compound; symmetry; case; method; remark; result
bare ruthenium (0001) substrate; -; "band of the antisymmetric Ru-B stretch of B bonded to three Ru (the lower in wavenumber of 2 such; one mode per cell) at the reacting site after the step BH3 → BH2* + H*, 1.0 nm² cell"; rev-vdW-DF2; "not checked against measurements; the product may have lower forms"; infrared intensity (per cell, field normal to the surface) 0.4 km/mol
CoCp2 adsorbed on θ-TaN(0001), with a full layer of NH in the places of the next N; -; coverage 1.12 per nm², intact; r2SCAN+rVV10; "the program warned about an electronic state; an idealized termination"; "net Bader charge on the adsorbate 0.04 e; work function change on adsorption -0.22 eV; magnitude of the adsorbate's Hirshfeld spin moment 0.96 μB"
(001)-stacked superlattice of perovskite-structured BaTiO3 and CaTiO3; -; 1 and 1 cation planes in turn, stress-free, space group Pmm2; r2SCAN+rVV10; not checked against measurements; "mean bond length of Ba 2.826 Å; shortest bond of Ba 2.757 Å; effective coordination number of Ba 11.8; largest displacement of Ba from its ideal site 0.13 Å; mean bond length of Ca 2.585 Å; shortest bond of Ca 2.462 Å"
aqueous reaction of HF with GeF3-NHGe(OH)3 (a model cluster for the oxidised surface of germanium nitride) that breaks the Ge–N bond; -; 3 further explicit waters, etchant at 1 mol/L, associative path; PBE0-D3(BJ)/SMD//B3LYP-D4; "this method missed its lab check; in ωB97M-V/SMD it lies below a neighboring minimum, so is no barrier from that side"; "Gibbs energy of the second transition state relative to the separated reactants (H transfer, 25 °C) 2.4 kJ/mol; Gibbs energy of the third transition state relative to the separated reactants (2 H transfers, 25 °C) 2.4 kJ/mol"
Hf(N(CH3)2)4 + SiH2Cl2 → Hf(N(CH3)2)3(SiHCl2) + HN(CH3)2 (silylation, gas phase); -; -; ωB97X-D3(BJ); -; "Hf-Si distance (new bond in the first product) 2.73 Å; Hf-Si Mayer bond order (new bond in the first product) 0.83; Hirshfeld charge on the Hf in the first product 0.59 e; H-N distance (new bond in the second product) 1.01 Å; H-N Mayer bond order (new bond in the second product) 0.98"
dipalladium silicide; P-62m; V_Si–C complex, the lowest of the inequivalent Si sites, C next to 6 Pd, including the vacancy's formation, C taken from diamond, removed Si referred to the pure element; RPBE on rescaled r2SCAN geometries; not checked against measurements; solution energy (without zero-point energy) 4.13 eV
Si0.5Ge0.5(100) with OH on the Si atom and H on the Ge atom of every dimer, alternating sides along the row; -; "band of the rock of CH3 bonded to Si (mixed with the antisymmetric Si-C stretch of CH3 bonded to Si; the 2nd highest in wavenumber of 3 such; 2 modes per cell) at the reacting site after the step O-H* + SiMe3(NMe2) → O-SiMe3* + HNMe2, 1.2 nm² cell"; GGA-PBEsol; "one random arrangement of the alloy; the product may have lower forms"; harmonic wavenumber (intensity-weighted mean) 744 cm-1
copper dialuminide; I4/mcm; vacancy-mediated Cd diffusion, on Al's site, paired with a vacancy of Al; r²SCAN; -; "Bader charge of Cd (at the transition state) -0.26 e; magnetic moment of Cd (at the transition state) 0 μB; relaxation volume (at the transition state) 5.0 Å³; shortest Cd-Cu distance (at the transition state) 2.64 Å; shortest Cd-Al distance (at the transition state) 2.79 Å"
layer of (001)-oriented m-HfO2 with an amorphous SiO2 underlayer; -; "Hf atom (bonded to 6 O at 1.95 to 2.33 Å; 2.2 Å from the defect's centre; 1.1 Å into the monoclinic HfO2 from the interface) at an O vacancy (charge +1; spin moment 1 μB; 0.8 Å into the monoclinic HfO2 from the interface) in a stack"; r2SCAN ΔSCF on HSE06 geometries; "atoms' shifts narrowly missed their lab check; one small model of the interface; the mean of any spin-split line; includes a move of the unpaired electrons, which photoemission may not show; the frozen core made Hf's shifts 21% too large in test molecules"; core-level Hf 4f binding-energy shift (relative to the mean line inside the monoclinic HfO2 without the defect) -0.01 eV
glassy CaMgSi2O6; -; reaction Mg-O + NH3 → Mg-NH2 + H-O of one molecule with one Mg-O bond, at one 2.19 Å bond picked as typical, with the attacked Mg bonded to 6 O, and the leaving O to 1 Si, 2 Mg and 1 Ca at angles of 93°, 113° and 138° to the bond; PBE0-D3(BJ) on r2SCAN+rVV10 geometries; "barely checked against measurements; a learned potential made the glass; other bonds change too; probably about 0.2 eV too low, to judge by coupled cluster on molecules; the search is unsure in glasses with a metal; includes the molecule's move from another atom, where it may react more easily"; activation barrier (from the molecule's lowest state beside the bond) 2.04 eV
non-crystalline In-Ga oxide of metal composition In:Ga = 1:2; -; O atom (bonded to 2 In and 1 Ga at 1.84 to 2.13 Å) (the higher in coupling of 2 such), defect-free, quenched sample 8; HSE06 on r2SCAN geometries; "such values missed their lab check; a learned potential made the glass"; quadrupole coupling C_Q of ¹⁷O 6.39 MHz
interphase-boundary diffusion of Ti along coincidence-matched Cu(111)/Ta-terminated WC-prototype TaN(0001); -; matched at 4:3 surface cells, rotated by 30°, TaN strained by -0.6% and -0.6%; r²SCAN; "this method missed its lab check; an idealized interface"; "energy of the substitutional Ti above the most stable state of Ti there 0.00 eV; energy of the pair of substitutional Ti and a vacancy on Cu sites above the most stable state of Ti there 0.58 eV"
gaseous V(NH2)4; -; name: tetraamidovanadium; binary-encounter-Bethe (BEB) theory on Hartree-Fock orbitals with an ωB97M-V threshold; "not checked against measurements; its ionization threshold is unsure"; "electron-impact ionization rate coefficient (Maxwellian electrons, kT = 2 eV) 4e-16 m³/s; electron-impact ionization rate coefficient (Maxwellian electrons, kT = 3 eV) 3e-15 m³/s; electron-impact ionization rate coefficient (Maxwellian electrons, kT = 5 eV) 1.8e-14 m³/s"
amorphous phase of In-Ga-Zn-O with 1:2:1 cation stoichiometry; -; "O atom (bonded to 2 Ga and 1 Zn; 2.55 Å from the defect) at an O vacancy holding two H (charge 0; as two H on metals; the missing O was bonded to 2 Ga and 1 Zn; nearest metals Zn at 1.7 Å, Ga at 1.9 Å, Ga at 2.1 Å, Ga at 3.1 Å and Zn at 3.3 Å)"; HSE06 on r2SCAN geometries; "such values missed their lab check; a learned potential made the glass"; quadrupole coupling C_Q of ¹⁷O 6.25 MHz
Si(111), with one OH on each top Si atom; -; ordered monolayer of the silanetriol C10H7F17O3Si (O-H* + R-Si(OH)3 → O-Si(OH)2R* + H2O, R = 1H,1H,2H,2H-perfluorodecyl); r2SCAN+rVV10 on rev-vdW-DF2 geometries; "not checked against measurements; the silanes aren't cross-linked; a small difference, which magnifies errors"; "reaction energy per added molecule (on going from 2.23 to 2.61 per nm², negative if favourable) -1.7 eV; reaction energy per added molecule (on going from 2.61 to 3.13 per nm², negative if favourable) -2.0 eV"
amorphous Ta3N5; -; one Ar atom, at one cell's lowest site, centred 2.82 Å from the nearest atom of the undisturbed glass, closest contact Ar to N 2.90 Å; r2SCAN on r2SCAN+rVV10 geometries; "not checked against measurements; a learned potential made the glass"; solution energy (from the free gas, negative if bound) 0.42 eV
reaction Mo(C6H6)2* → Mo(cyclo[CCHCHCHCHCH])(C6H6)* + H* on Si-terminated Mo3Si(110); -; -; harmonic transition-state theory on optB88-vdW//rev-vdW-DF2; "the same calculation in rev-vdW-DF2 missed its lab check on barriers; the barrier may be too low, as DFT didn't follow the whole path"; log10 of the reaction probability per collision from the gas (300 °C) -0.6
gaseous NMe; -; name: methylnitrogen; binary-encounter-Bethe (BEB) theory on G0W0 levels//ωB97X-D3(BJ); not checked against measurements; "electron-impact ionization rate coefficient (Maxwellian electrons, kT = 2 eV) 5.9e-17 m³/s; electron-impact ionization rate coefficient (Maxwellian electrons, kT = 3 eV) 6.1e-16 m³/s; electron-impact ionization rate coefficient (Maxwellian electrons, kT = 5 eV) 4.8e-15 m³/s; electron-impact ionization rate coefficient (Maxwellian electrons, kT = 10 eV) 2.9e-14 m³/s"
amorphous Ga-Zn oxide (Ga:Zn = 1:5); -; "O atom (neighbours Ga at 1.88 Å (which has 4 O), Zn at 1.96 Å (4 O), Zn at 2.09 Å (4 O), Zn at 2.18 Å (4 O); 2.66 Å from the defect) at an O vacancy (charge +2; the missing O was bonded to 1 Ga and 2 Zn; nearest metals Zn at 2.3 Å, Zn at 2.6 Å, Zn at 2.7 Å, Zn at 2.7 Å and Ga at 3.1 Å)"; r2SCAN with a full core hole; "such values missed their lab check; a learned potential made the glass; includes a lasting rearrangement of the glass"; "shift of the onset of the O K-edge absorption (relative to the same atom without the defect) -0.16 eV; shift of the centroid of the O K-edge absorption (relative to the same atom without the defect) 0.24 eV"
α-aluminum(III) oxide; -; Ta_{i}, charge +1, spin 1, about S6 symmetry, nucleus: O with 4 Al at 1.84 to 1.98 Å, 4.29 Å from the atom with the most spin, mean of 6 alike; DD-PBE0 on HSE06 geometries; the sign means little, as η is near 1; quadrupole coupling eQVzz/h of ¹⁷O 2.21 MHz
non-crystalline In-Ga oxide of metal composition In:Ga = 3:1; -; "O atom (bonded to 3 In; to 4 In without the defect; 2.94 Å from the defect) at an O vacancy holding one H (charge +1; as H on metal; the missing O was bonded to 4 In; nearest metals In at 2.2 Å, In at 2.3 Å, In at 2.3 Å, In at 2.4 Å and In at 3.6 Å)"; r²SCAN; "such values missed their lab check; a learned potential made the glass"; "quadrupole coupling C_Q of ¹⁷O 4.67 MHz; field-gradient asymmetry η 0.13"
m-hafnium(IV) oxide; -; nearest-neighbor Sc_{Hf}–Lu_{Hf} pair, charge -1, spin 1/2, about C1 symmetry, nucleus: O with 2 Hf at 2.00 to 2.09 Å and 1 Lu at 2.14 Å, 2.88 Å from the atom with the most spin; PBEsol on HSE06 geometries; this charge is never the stable one; "isotropic ¹⁷O hyperfine coupling a -4.25 MHz; axial ¹⁷O hyperfine coupling b (A∥ = a + 2b) -7.05 MHz; quadrupole coupling eQVzz/h of ¹⁷O 1.13 MHz; net spin on the atom (in its Voronoi cell) 0.044 electrons"
gas-phase protolysis Pt(MeCp)(CH3)3 + HBr → Pt(MeCp)(CH3)2Br + CH4; -; -; ωB97M-V//ωB97X-D3(BJ); this method missed its lab check on activation energies; transition-state enthalpy at 298 K (relative to the separated reactants, singlet path, step 1 of 2) 87.7 kJ/mol
Te on S's site beside a vacancy of S across the layer in free-standing monolayer 2H-MoS2; -; -; r2SCAN+rVV10 + spin-orbit coupling; such values missed their lab check; "transition level above valence band (+1/0) -0.26 eV; transition level below conduction band (+1/0) 1.99 eV; transition level relative to the vacuum level (+1/0) -6.39 eV; transition level above valence band (0/-1) 1.52 eV; transition level below conduction band (0/-1) 0.21 eV; transition level relative to the vacuum level (0/-1) -4.61 eV"